formula & system & functional & remark & lowest principal static permittivity & middle principal static permittivity & highest principal static permittivity \\
\hline
rutile TiO2 with 1 Al for Ti and 1 interstitial H in 8 formula units & lowest arrangement found, (110) film at 0% biaxial strain, space group P1, the ideal rutile cell's axes a ≤ b, single domain at 0 K and fixed strain & DFT-PBEsol & the same calculation in r2SCAN+rVV10 missed its lab check; the cell is polar, so this may be a frozen ferroelectric's response; undoped rutile TiO2 comes out much too soft & 80.0 & 95.4 & 185 \\
rutile TiO2 & (110) film strained 25% of the way to the lattice of IrO2, space group Cmm2, the ideal rutile cell's axes a ≤ b, single domain at 0 K and fixed strain & DFT-PBEsol & the same calculation in r2SCAN+rVV10 missed its lab check; functionals disagree on whether it's polar; the cell is polar, so this may be a frozen ferroelectric's response; undoped rutile TiO2 comes out much too soft & 213 & 250 & 263 \\
rutile TiO2 with 4 Ta for Ti and 1 Ti vacancy in 12 formula units & lowest arrangement found, stress-free, space group Pmmm, the ideal rutile cell's axes a ≤ b, single domain at 0 K and fixed strain & DFT (LDA) & the same calculation in r2SCAN+rVV10 missed its lab check; the rutile cell can't hold a distortion that may lower it; functionals disagree on whether it's polar; undoped rutile TiO2 comes out much too soft & 99.4 & 244 & 367 \\
TiO$_2$/HfO$_2$ superlattice (anatase structure, (001) orientation) & 3 and 1 cation planes in turn, stress-free, space group C2, the ideal anatase cell's axes a ≤ b, single domain at 0 K and fixed strain & DFT-PBEsol & the same calculation in r2SCAN+rVV10 missed its lab check; functionals disagree on whether it's polar; the cell is polar, so this may be a frozen ferroelectric's response & 21.2 & 64.1 & 73.2 \\
rutile cell of 8 TiO$_2$ formula units with 2 Ti replaced with La and 1 O atom removed & lowest arrangement found, (001) film at 0% biaxial strain, space group P1, the ideal rutile cell's axes a ≤ b, single domain at 0 K and fixed strain & DFT (LDA) & the same calculation in r2SCAN+rVV10 missed its lab check; the rutile cell is partly reconstructed; undoped rutile TiO2 comes out much too soft & 13.3 & 25.2 & 30.1 \\
Be-doped rock-salt MgO (2 Be replacing Mg in 16 formula units) & one quasi-random cell, (001) film at 0% biaxial strain, space group Cm, pseudocubic axes a ≤ b, single domain at 0 K and fixed strain & r2SCAN+rVV10 with PBEsol's Born charges and ε∞ & this method missed its lab check; r2SCAN+rVV10 misses the rise in permittivity seen in real (Be,Mg)O films & 9.14 & 9.75 & 10.2 \\
Ga/F co-doped SrHfO$_3$ perovskite (1 Ga replacing Hf and 1 F replacing O per 8 f.u.) & lowest arrangement found, stress-free, space group P1, pseudocubic axes a ≤ b ≤ c, single domain at 0 K and fixed strain & DFT-PBEsol & the same calculation in r2SCAN+rVV10 missed its lab check & 24.0 & 26.6 & 33.1 \\
(110)-stacked superlattice of perovskite-structured SrTiO$_3$ and CaZrO$_3$ & 1 and 1 cation planes in turn, stress-free, space group Ccc2, pseudocubic axes a ≤ b, single domain at 0 K and fixed strain & r2SCAN+rVV10 with PBEsol's Born charges and ε∞ & this method missed its lab check; the cell is polar, so this may be a frozen ferroelectric's response; omits the quantum motion that keeps real SrTiO3 non-polar & 23.4 & 43.0 & 48.5 \\
In-doped rutile TiO$_2$ with 1 In replacing Ti and 1 interstitial H per 8 formula units & lowest arrangement found, stress-free, space group P1, the ideal rutile cell's axes a ≤ b, single domain at 0 K and fixed strain & DFT-PBEsol & the same calculation in r2SCAN+rVV10 missed its lab check; undoped rutile TiO2 comes out much too soft & 40.7 & 80.8 & 149 \\
rutile cell of 24 TiO$_2$ formula units with 2 Ti replaced with Al and 1 O atom removed & lowest arrangement found, stress-free, space group Amm2, the ideal rutile cell's axes a ≤ b, single domain at 0 K and fixed strain & DFT (LDA) & the same calculation in r2SCAN+rVV10 missed its lab check; functionals disagree over twofold along one direction; functionals disagree on whether it's polar; the cell is polar, so this may be a frozen ferroelectric's response; undoped rutile TiO2 comes out much too soft & 97.2 & 123 & 290 \\
rutile TiO$_2$ supercell (16 formula units) with 1 Al and 1 Sb substituting for Ti atoms & lowest arrangement found, stress-free, space group Fmm2, the ideal rutile cell's axes a ≤ b, single domain at 0 K and fixed strain & r2SCAN+rVV10 with PBEsol's Born charges and ε∞ & this method missed its lab check; functionals disagree over twofold along one direction; the cell is polar, so this may be a frozen ferroelectric's response; undoped rutile TiO2 comes out much too soft & 164 & 180 & 266 \\
SrTiO$_3$ (perovskite, 8 f.u. cell, 2 Ba in place of Sr) & one quasi-random cell, stress-free, space group Cm, pseudocubic axes a ≤ b ≤ c, single domain at 0 K and fixed strain & r2SCAN+rVV10 with PBEsol's Born charges and ε∞ & this method missed its lab check; a very soft mode makes the permittivity uncertain along one axis; the cell is polar, so this may be a frozen ferroelectric's response; omits the quantum motion that keeps real SrTiO3 non-polar & 101 & 189 & 810 \\
rutile TiO2 with 2 B for Ti and 1 O vacancy in 8 formula units & lowest arrangement found, stress-free, space group P1, the ideal rutile cell's axes a ≤ b, single domain at 0 K and fixed strain & r2SCAN+rVV10 with PBEsol's Born charges and ε∞ & this method missed its lab check; the rutile cell is probably only metastable; the cell is polar, so this may be a frozen ferroelectric's response; undoped rutile TiO2 comes out much too soft & 27.6 & 30.6 & 41.4 \\
Ruddlesden-Popper Sr2TiO4 with 2 La for Sr and 2 Al for Ti in 4 formula units & lowest arrangement found, stress-free, space group Pmma, the ideal Ruddlesden-Popper cell's axes a ≤ b, single domain at 0 K and fixed strain & DFT-PBEsol & the same calculation in r2SCAN+rVV10 missed its lab check & 20.4 & 30.3 & 37.9 \\
perovskite BaTiO3 with 1 Y for Ti and 1 F for O in 8 formula units & lowest arrangement found, stress-free, space group P1, pseudocubic axes a ≤ b ≤ c, single domain at 0 K and fixed strain & r2SCAN+rVV10 with PBEsol's Born charges and ε∞ & this method missed its lab check; the cell is polar, so this may be a frozen ferroelectric's response & 27.1 & 28.6 & 36.1 \\
RP Sr$_3$Ti$_2$O$_7$ & (001) film clamped to the lattice of SrRuO3, space group I4/mmm, the ideal Ruddlesden-Popper cell's axes a ≤ b, single domain at 0 K and fixed strain & DFT-PBEsol & the same calculation in r2SCAN+rVV10 missed its lab check & 28.5 & 305 & 327 \\
SrZrO$_3$ (perovskite, 8 f.u. cell, 6 Ba in place of Sr) & one quasi-random cell, stress-free, space group P21/m, pseudocubic axes a ≤ b ≤ c, single domain at 0 K and fixed strain & DFT (LDA) & the same calculation in r2SCAN+rVV10 missed its lab check & 38.4 & 45.7 & 48.2 \\
r-TiO$_2$ (rutile phase) & (110) film at +1% biaxial strain, space group Imma, the ideal rutile cell's axes a ≤ b, single domain at 0 K and fixed strain & DFT-PBEsol & the same calculation in r2SCAN+rVV10 missed its lab check; undoped rutile TiO2 comes out much too soft & 195 & 224 & 1830 \\
r-TiO$_2$ (rutile phase) & (101) film strained 50% of the way to the lattice of RhO2, space group P21/c, the ideal rutile cell's axes, single domain at 0 K and fixed strain & r2SCAN+rVV10 with PBEsol's Born charges and ε∞ & this method missed its lab check; functionals disagree over twofold along one direction; undoped rutile TiO2 comes out much too soft & 196 & 229 & 349 \\
Ruddlesden-Popper Sr5Ti4O13 & (001) film at +1% biaxial strain, space group Cmc21, the ideal Ruddlesden-Popper cell's axes a ≤ b, single domain at 0 K and fixed strain & DFT-PBEsol & the same calculation in r2SCAN+rVV10 missed its lab check; functionals disagree on how polar it is; the cell is polar, so this may be a frozen ferroelectric's response; its symmetry isn't settled & 44.6 & 136 & 212 \\
RP Sr$_4$Ti$_3$O$_{10}$ & (001) film at 0% biaxial strain, space group Cmce, the ideal Ruddlesden-Popper cell's axes a ≤ b, single domain at 0 K and fixed strain & r2SCAN+rVV10 with PBEsol's Born charges and ε∞ & this method missed its lab check; its symmetry isn't settled & 37.8 & 253 & 266 \\
Sc/V co-substituted rutile TiO$_2$ (1 Sc and 1 V per 8 f.u., each replacing one Ti) & lowest arrangement found, stress-free, space group P1, the ideal rutile cell's axes a ≤ b, single domain at 0 K and fixed strain & DFT-PBEsol & the same calculation in r2SCAN+rVV10 missed its lab check; the cell is polar, so this may be a frozen ferroelectric's response; undoped rutile TiO2 comes out much too soft & 52.2 & 65.7 & 81.2 \\
perovskite SrTiO3 with 1 La for Sr and 1 Al for Ti in 4 formula units & lowest arrangement found, (001) film at +1% biaxial strain, space group P1, pseudocubic axes a ≤ b, single domain at 0 K and fixed strain & r2SCAN+rVV10 with PBEsol's Born charges and ε∞ & this method missed its lab check; for one orientation of the dopants; the cell is polar, so this may be a frozen ferroelectric's response; omits the quantum motion that keeps real SrTiO3 non-polar & 56.4 & 160 & 266 \\
SrTiO$_3$ (perovskite, 4 f.u. cell, 1 Ba in place of Sr) & (111) film clamped to the lattice of SrRuO3, space group Pm, pseudocubic axes a ≤ b ≤ c, single domain at 0 K and fixed strain & DFT-PBEsol & the same calculation in r2SCAN+rVV10 missed its lab check; functionals disagree over twofold along one direction; functionals disagree on how polar it is; for one orientation of the dopants; the cell is polar, so this may be a frozen ferroelectric's response; omits the quantum motion that keeps real SrTiO3 non-polar & 112 & 199 & 249 \\